DFT results

crystal & space group & case & functional & remark & result \\
\hline
amorphous InGaZnO4 with an areal OH density of 6.9 groups/nm² & - & reaction O-H* + O-AlMeCl* → (O)2AlCl* + CH4 (later ligand exchange; following O-H* + AlMe2Cl → O-AlMeCl* + CH4; the grafted Al is bonded to one O and one OH of the surface), cell cross-section 1.16 nm² parallel to the surface & rev-vdW-DF2//r2SCAN+rVV10 & not checked against measurements; one patch of a glass that a learned potential made & energy change of reaction, final state = separated products 0.45 eV; reaction energy including product desorption, at the best site found -0.03 eV; ΔE(ads. products), pre-desorption reaction energy 0.33 eV; desorption energy of the gaseous product 0.12 eV \\
β-Si3N4 & P63/m & Ge on Si's site, charge -2, Ge relaxed off the site, like an interstitial beside a vacancy, no free-carrier scattering, 1e20 defects/cm³, averaged over directions & r2SCAN + T-matrix and Boltzmann transport & this method missed its lab check on dopants that give free carriers; the defect's scattering is probably a little low; may not be converged in the phonon mesh; this method makes the pure crystal's conductivity far too high & increase in inverse thermal conductivity at 300 K 7.7 m K/kW \\
the third intermediate in the aqueous cleavage of the Si-O bond of Si(OH)3-OSiH3 (a cluster model of SiO2) by H2F3⁻ & - & 3 further explicit waters, etchant at 1 mol/L, associative path; at this point: adduct & B3LYP-D4/C-PCM & - & length of the Si–O bond to the leaving group 1.908 angstrom; internuclear separation R(Si–F) of the new bond 1.697 angstrom; ∠(new bond, bond to LG) 177 ° \\
diamond cubic Si & Fd-3m & B on Si's site next to interstitial O, charge -1, C1 but nearly Cs symmetry, atom: the defect's B, with 4 Si as neighbours & r²SCAN & - & Einstein frequency along the stiffest axis (all other atoms fixed) 627 cm^-1; single-atom vibrational frequency along the axis of intermediate stiffness with all other atoms frozen 593 cm^-1; Einstein wavenumber along the softest principal axis (all other atoms fixed) 549 cm^-1 \\
Ru(0001) with a quarter monolayer of atomic oxygen adsorbed at hcp hollows in a (2×2) arrangement & - & O atom (in C7H5O2Ru; bonded to C, and to Ru of the surface; one of 2 alike) of reacted RuCpEt(CO)2 (split into C7H5O2Ru (on Ru) and C2H5 (on Ru)), adsorbate coverage of 0.99 per nm² & r2SCAN ΔSCF on r2SCAN+rVV10 geometries & its lab check passed, but had no case like this; other products may be lower & Fermi-referenced O 1s XPS binding energy calibrated to a single measured peak 531.13 eV \\
α-cristobalite SiO2(101) slab terminated by 4.9 single Si–OH groups per nm² of surface & - & etch step (*O)3Si(SH) + HCl(g) → (*O)2SiCl(SH) + *OH (HCl breaking the Si-O back bond), computational cell spanning 1.63 nm² in the surface plane & r2SCAN+rVV10 & charges from the smooth valence density & sum of the Bader charges of the atoms from the gas phase at the TS -0.05 e; total Bader charge Q of the gas-derived atoms in the adsorbed-product structure -0.06 e \\
the product complex of the gas-phase reaction MoF6 + SiH(NH2)3 → MoHF5 + SiF(NH2)3 & - & singlet; second reactant: a molecular model of a hydride on nitride; surface modeled: silicon nitride & PW6B95-D3(BJ)//ωB97X-D3(BJ) & not checked against measurements & enthalpy change from the free reactants at 298 K -148.7 kJ mol⁻¹ \\
Al vacancy on the Al-terminated (111) surface of CsCl-type RuAl & - & non-reconstructed surface, lowest-γ termination & PBEsol & not checked against measurements; this ideal face wouldn't be stable in equilibrium; uses lower magnetic states in which it wasn't relaxed & effective formation energy with chemical potentials set by the stoichiometric bulk crystal at 300 °C 0.54 eV \\
bare Mo(110) & - & reaction Hf(NMe2)4 → C8H23HfN4* + H* (by C-H scission; Hf(NMe2)4 = tetrakis(dimethylamido)hafnium) at a full inhibitor layer of butanethiol (bound by BuSH → C4H9S* + ½ H2; 5.9 per nm²), less one molecule per cell,, 1.54 nm² cell, gas at 10 Pa & transition-state theory on rev-vdW-DF2//r2SCAN+rVV10 & not checked against measurements; a higher saddle may lie on the way; a product has no bond to the surface, and might desorb; an unconfirmed saddle; with estimated vibrations & log10 of the reverse rate constant in s⁻¹ at 250 °C -4.9 \\
interstitial F in amorphous In-Ga-Zn oxide (In:Ga:Zn = 2:3:1) & - & at a site where it rests at charge -1 as a fluoride ion, with F bonded to In at 2.22 Å, In at 2.29 Å, Fermi level at the conduction band minimum, against ½F2 & HISS & a learned potential made the glass; not checked against measurements; one site in one model & E_f (q = -1) -4.16 eV \\
splitting of Rh(CH2CHCH2)(CO)2* into co-products Rh(CO)2* and CH2CHCH2* on the (111) face of rhodium & - & - & harmonic transition-state theory on RPBE//rev-vdW-DF2 & DFT didn't follow the whole path & log10 of the forward rate constant in s⁻¹ at 200 °C 3.4; log10 of the forward rate constant in s⁻¹ at 300 °C 4.9; log10 of the forward rate constant in s⁻¹ at 400 °C 6.0; common logarithm of the rate constant of the back reaction in s⁻¹ per site, at 300 °C and unit coverages 7.0; log10 of the reaction probability per gas-surface collision at 300 °C -0.2 \\
5-layer stack of WS2 in AbA CaC BcB CaC AcA stacking & - & stacking listed bottom to top, anions in uppercase & rev-vdW-DF2 & not checked against measurements & valence band edge Ev relative to the vacuum above the top surface -5.374 eV; conduction band edge with respect to the vacuum level above the slab -4.298 eV \\